Calculated properties

Crystal & Symmetry & System & measured & Method & Remark & Surface energy [J/m2] \\
\hline
GeSiCSn & R3m & (11-20)-oriented surface, slab thickness = 5.6 Å & - & PBEsol & - & 1.23 \\
Cs2ClBr & R-3m & (10-10)-oriented surface, slab thickness = 4.4 Å & - & PET-OMAD-S (machine-learned potential) & - & 0.18 \\
Au3AgIn & P3m1 & (11-20)-oriented surface, slab thickness = 4.6 Å & - & LDA & doubtful: it includes the strain energy of another functional's geometry & 1.14 \\
m-ZrO2 & - & (001)-oriented surface, slab thickness = 10.6 Å & ZrO2 (monoclinic, P21/c): mean surface energy 3.4 J/m² (surface enthalpy, anhydrous surface, averaged over facets, calorimetry on nanoparticles) & PBE & - & 1.20 \\